Calculated properties

1. cubic Ir (space group Fm-3m), P = 8 GPa, hydrostatic and constant: PBEsol lattice constant a 3.805 Å
2. Sn-doped tetragonal HfO2 (P42/nmc) with 6.25% of the cation sites substituted, in-plane lattice fixed to the polar phase's (111) plane at -2% biaxial strain, most stable orientation of this phase, one Hf30Sn2O64 special quasirandom structure: r2SCAN+rVV10 (remark: not checked against measurements; the tetragonal cell is distorted, and is tetragonal only on average) shortest edge of the pseudocubic cell 5.093 Å, middle edge of the pseudocubic cell 5.097 Å, longest edge of the pseudocubic cell 5.256 Å
3. NH3 on OH-terminated 4H-SiC(0001), all top-layer Si dangling bonds capped by OH, molecular adsorption, coverage 1.02 nm⁻²: r2SCAN+rVV10 (remark: an idealized termination) deformation energy of the surface 0.31 eV, deformation energy of the adsorbate 0.01 eV, interaction energy of the deformed adsorbate and surface -0.78 eV, nonlocal dispersion term of the adsorption energy -0.11 eV, zero-point energy change on adsorption 0.10 eV, highest harmonic wavenumber of the adsorbate 3614 cm-1
4. near-interface O vacancy in Si4O5N2/Si(001), 2.8 Å deep in the a-Si4O5N2 layer measured from interface 1, bonded to 2 Si: HSE06 (remark: one site in one model; one charge is only metastable; includes a wider rearrangement of the stack; not converged with the cell's size; this method missed its lab check) transition level above valence band of Si (+2/0) -0.56 eV, transition level below conduction band of Si (+2/0) 1.69 eV, transition level above valence band of amorphous Si4O5N2 (+2/0) 1.84 eV, transition level below conduction band of amorphous Si4O5N2 (+2/0) 4.16 eV, transition level above valence band of Si (+1/0) -0.84 eV, transition level below conduction band of Si (+1/0) 1.97 eV